Simulation summary

r²SCAN+rVV10 predicts that the reaction Al-O + CH3OH → Al-OCH3 + H-O of one molecule with one Al-O bond in Al2O3 glass (one site picked for a low TS (d(Al–O) = 1.73 Å, CN(attacked Al) = 4 O, CN(leaving O) = 3 Al, ∠Al–O–Al = 127° and 134° to the bond), product) (remark: a learned potential made the glass; other bonds change too; the attacked bond doesn't fully break) has an atoms-in-molecules (AIM) charge on the Al undergoing attack of 2.51 e, a partial charge (Bader) on the leaving O of -1.48 e, a Bader charge of the oxygen from the molecule of -1.35 e and a net Bader charge on the transferring H of 0.62 e.
r²SCAN+rVV10 gives the reaction Al-N + NH3 → Al-NH2 + H-N of one molecule with one Al-N bond in AlN glass (at one 1.86 Å bond picked for a low product, with the attacked Al bonded to 4 N, and the leaving N to 4 Al at angles of 94°, 101° and 139° to the bond, in the product) (remark: a learned potential made the glass; other bonds change too; the attacked bond doesn't fully break) an atoms-in-molecules (AIM) charge on the Al undergoing attack of 2.43 e, a partial charge (Bader) on the leaving N of -2.03 e, a Bader charge of the nitrogen from the molecule of -1.63 e and a net Bader charge on the transferring H of 0.35 e.
r²SCAN+rVV10 predicts that the reaction Al-O + H2O → Al-OH + H-O of one molecule with one Al-O bond in Zr2Al2O7 glass (at one 1.79 Å bond picked for a low product, with the attacked Al bonded to 4 O, and the leaving O to 2 Al and 1 Zr at angles of 112° and 135° to the bond, in the product) (remark: a learned potential made the glass; other bonds change too; the molecule falls apart with no barrier; the attacked bond doesn't fully break) has an atoms-in-molecules (AIM) charge on the Al undergoing attack of 2.51 e, a partial charge (Bader) on the leaving O of -1.50 e, a Bader charge of the oxygen from the molecule of -1.38 e and a net Bader charge on the transferring H of 0.64 e.
r²SCAN+rVV10 predicts that the reaction Al-O + H2O → Al-OH + H-O of one molecule with one Al-O bond in HfAl2O5 glass (at one 1.96 Å bond picked as typical, with the attacked Al bonded to 6 O, and the leaving O to 4 Al at angles of 92°, 102° and 166° to the bond, before the molecule comes) (remark: a learned potential made the glass) has an atoms-in-molecules (AIM) charge on the Al undergoing attack of 2.52 e and a partial charge (Bader) on the leaving O of -1.67 e.